Task: estimate the ωB97M-V/SMD//B3LYP-D4 result for Si–O bond cleavage in Si(OH)F₂-OSi(OH)₃ (a cluster model of SiO₂) by HF together with H₃O⁺ in aqueous solution (with 3 extra water molecules treated explicitly, 1 mol L⁻¹ preassembled etchant, via an associative pathway) (remark: this method missed its lab check).
Answer: electronic energy of the reactant complex relative to the separated reactants -52.1 kJ/mol, electronic energy of the first transition state relative to the separated reactants (Si-F forms) -41.6 kJ/mol, electronic energy of the first intermediate relative to the separated reactants (adduct) -69.4 kJ/mol, electronic energy of the second transition state relative to the separated reactants (H transfer) -35.9 kJ/mol, electronic energy of the second intermediate relative to the separated reactants (adduct) -41.4 kJ/mol and electronic energy of the third transition state relative to the separated reactants (Si-O breaks) -38.2 kJ/mol

Q: What does ωB97M-V/SMD//B3LYP-D4 give for the aqueous cleavage of the Ge-O bond of Ge(OH)3-OSiH3 (a cluster model of SiGe's oxide) by water (helped by NH3) (explicit solvation by 3 further H2O, 1 mol dm⁻³ etchant, by an associative mechanism) (remark: this method missed its lab check)?
A: The electronic energy of the reactant complex relative to the separated reactants is -54.7 kJ/mol, the electronic energy of the first transition state relative to the separated reactants (Ge-O forms and H transfer) is -40.1 kJ/mol, the electronic energy of the intermediate relative to the separated reactants (adduct) is -78.9 kJ/mol, the electronic energy of the second transition state relative to the separated reactants (Ge-O breaks) is -42.2 kJ/mol and the electronic energy of the product complex relative to the separated reactants is -51.9 kJ/mol.

Q: What does ωB97M-V/SMD//B3LYP-D4 give for the aqueous cleavage of the Ge-H bond of GeH(GeH3)2-H (a cluster model of germanium) by water (helped by NH3) (explicit solvation by 3 extra waters, 1 molar etchant, direct channel, not via an adduct) (remark: this method missed its lab check)?
A: The electronic energy of the reactant complex relative to the separated reactants is -29.5 kJ/mol, the electronic energy of the transition state relative to the separated reactants (Ge-O forms, Ge-H breaks and H transfer) is 107.4 kJ/mol and the electronic energy of the product complex relative to the separated reactants is -2.5 kJ/mol.

Task: estimate the ωB97M-V/SMD//B3LYP-D4 result for Ge-Si bond breaking by F⁻(aq) in SiGe modeled as a GeH₃-SiH₃ cluster (explicit solvation by 3 extra waters, 1 molar etchant, direct channel, not via an adduct) (remark: this method missed its lab check).
Answer: electronic energy of the reactant complex relative to the separated reactants -19.0 kJ/mol, electronic energy of the first intermediate relative to the separated reactants (with the bond broken and a new group on the center) 105.0 kJ/mol, electronic energy of the second intermediate relative to the separated reactants (with the bond broken and a new group on the center) 99.9 kJ/mol, electronic energy of the third transition state relative to the separated reactants (H transfer) 116.6 kJ/mol and electronic energy of the product complex relative to the separated reactants -3.4 kJ/mol